Q: What does rev-vdW-DF2 give for Ru2Ni2CuAl5 (P2/m) (+1.2% uniaxial strain along [001])?
A: The average DOS within approximately ±0.2 eV of the Fermi level is 0.347 states/eV per atom.

Q: What does r²SCAN give for monoclinic Pt₅RuGe₂Si (No. 6) (biaxially strained by -1% in the (100) plane)?
A: The average DOS within approximately ±0.2 eV of the Fermi level is 0.521 states/eV per atom.

Task: estimate the GGA-PBE result for orthorhombic Mn₂PtNi₅ (No. 65) (uniaxially strained by +2% along [100]).
Answer: average DOS within approximately ±0.2 eV of the Fermi level 1.010 states/eV per atom, spin polarisation in the vicinity of the Fermi level 11.13 % and largest local spin magnetic moment μ_spin 3.143 μ_B

Q: What does GGA-PBEsol give for orthorhombic ZrTa₂WC₄ (No. 65)?
A: The average DOS within approximately ±0.2 eV of the Fermi level is 0.306 states/eV per atom.

Task: estimate the r²SCAN result for monoclinic NiCu₅ (No. 12).
Answer: average DOS within approximately ±0.2 eV of the Fermi level 0.396 states/eV per atom

Q: What does TPSS give for hexagonal tungsten disilicide (No. 191)?
A: The average DOS within approximately ±0.2 eV of the Fermi level is 0.428 states/eV per atom and the mean Fermi velocity ⟨vF⟩ is 7.782 10⁵ m/s.

Task: estimate the AM05 result for hexagonal Mn₂SeTe (No. 187) (uniaxially strained by -1.2% along [0001]) (remark: doubtful).
Answer: average DOS within approximately ±0.2 eV of the Fermi level 0.256 states/eV per atom

Task: estimate the LDA result for tetragonal Fe₂CoPt₅Ni₂ (No. 99) (biaxially strained by +1% in the (100) plane).
Answer: average DOS within approximately ±0.2 eV of the Fermi level 1.136 states/eV per atom, spin polarisation in the vicinity of the Fermi level -46.42 % and largest local spin magnetic moment μ_spin 2.931 μ_B

Q: What does rev-vdW-DF2 give for 1T-PtSe2 (P-3m1) (+2.25% shear strain between [1-100] and [0001])?
A: The average DOS within approximately ±0.2 eV of the Fermi level is 0.205 states/eV per atom, the E_strain is 0.896 meV/atom and the tangential stress is 0.582 GPa.

Task: estimate the GGA-PBEsol result for hcp rhenium.
Answer: average DOS within approximately ±0.2 eV of the Fermi level 0.807 states/eV per atom

Task: estimate the r2SCAN+rVV10 result for hexagonal CaHgGeSb₂ (No. 187) (biaxially strained by -2.4% in the (0001) plane).
Answer: average DOS within approximately ±0.2 eV of the Fermi level 0.434 states/eV per atom

Task: estimate the revPBE result for tetragonal Sn₂GeC (No. 115) (remark: doubtful).
Answer: average DOS within approximately ±0.2 eV of the Fermi level 0.124 states/eV per atom

Q: What does GGA-PBE give for monoclinic CrCoNi₂B₄ (No. 6)?
A: The average DOS within approximately ±0.2 eV of the Fermi level is 0.514 states/eV per atom.

Task: estimate the LDA result for rhombohedral Ga₃Al₂Sb₄As (No. 160) (remark: doubtful).
Answer: average DOS within approximately ±0.2 eV of the Fermi level 0.024 states/eV per atom

Q: What does GGA-PBE give for Ti2Ta2NbCo5 (P4/mmm) (+1.5% biaxial strain in the (110) plane)?
A: The average DOS within approximately ±0.2 eV of the Fermi level is 1.201 states/eV per atom and the direction-averaged in-plane stress σip (positive for tension) is 2.217 GPa.

Task: estimate the WC result for cubic tin selenide (No. 221).
Answer: average DOS within approximately ±0.2 eV of the Fermi level 0.507 states/eV per atom and mean Fermi velocity ⟨vF⟩ 7.623 10⁵ m/s

Task: estimate the GGA-PBEsol result for rhombohedral Rh₄SnAs (No. 166).
Answer: average DOS within approximately ±0.2 eV of the Fermi level 0.566 states/eV per atom

Task: estimate the LDA (VWN) result for an ultrathin sheet of MoReS₄ (biaxial strain ε∥ = +0.75%).
Answer: average DOS within approximately ±0.2 eV of the Fermi level 0.581 states/eV per atom

Q: What does GGA-PBE give for PtAg3 (Pnnm)?
A: The average DOS within approximately ±0.2 eV of the Fermi level is 0.370 states/eV per atom.

Task: estimate the PW91 result for 1H-CaAlSi (No. 187) (biaxially strained by +1% in the (0001) plane).
Answer: average DOS within approximately ±0.2 eV of the Fermi level 0.347 states/eV per atom and mean Fermi velocity ⟨vF⟩ 6.532 10⁵ m/s

Q: What does LDA give for NbWS2Se2 (P-6m2)?
A: The average DOS within approximately ±0.2 eV of the Fermi level is 0.483 states/eV per atom.

Task: estimate the LDA result for orthorhombic AgCuCd (No. 74).
Answer: average DOS within approximately ±0.2 eV of the Fermi level 0.344 states/eV per atom

Q: What does GGA-PBE give for hexagonal TiGe (No. 194)?
A: The average DOS within approximately ±0.2 eV of the Fermi level is 0.458 states/eV per atom and the mean Fermi velocity ⟨vF⟩ is 3.339 10⁵ m/s.

Q: What does AM05+SOC give for CaF2-type cobalt disilicide?
A: The average DOS within approximately ±0.2 eV of the Fermi level is 0.339 states/eV per atom and the mean Fermi velocity ⟨vF⟩ is 7.601 10⁵ m/s.